Calculated properties

At the MACE-MPA-0 (machine-learned potential) level, Sn3SiGe4 (Amm2, no. 38) shows a formation energy referenced to the Fmmm phases of SnGe and SiGe of 26.85 meV per atom.